Simulation summary

TiWO₅ in Pmn2₁, No. 31 by MACE-MPA-0 (machine-learned potential) -> lowest optical-branch frequency at the BZ center (negative for an imaginary mode) 35.96 1/cm
ordered Cd₀.₂₅Hg₀.₂₅Zn₀.₅S in P3m1, No. 156 by Stillinger-Weber (force field) -> lowest optical-branch frequency at the BZ center (negative for an imaginary mode) 45.48 1/cm
Ti4InC2Sb in P-6m2 by PET-MAD-S 1.6 (machine-learned potential) -> lowest optical-branch frequency at the BZ center (negative for an imaginary mode) 69.14 1/cm
ordered Zn₀.₇₅Cd₀.₂₅Cl₂ in R-3m, No. 166 by rev-vdW-DF2 -> lowest optical-branch frequency at the BZ center (negative for an imaginary mode) 47.98 1/cm
ordered ZnS₀.₂₅Se₀.₂₅Te₀.₅ in Cm, No. 8 by SevenNet-l3i5 (machine-learned potential) -> lowest optical-branch frequency at the BZ center (negative for an imaginary mode) 43.95 1/cm
Na₂CdSnSe₄ in C2/m, No. 12 by PBEsol -> lowest optical-branch frequency at the BZ center (negative for an imaginary mode) 60.66 1/cm
Ni₃Zn₂Al in P4/mmm, No. 123 by MACE-MPA-0 (machine-learned potential) -> lowest optical-branch frequency at the BZ center (negative for an imaginary mode) 114.4 1/cm
CuInSTe in R3m, No. 160 by PBEsol -> lowest optical-branch frequency at the BZ center (negative for an imaginary mode) 33.07 1/cm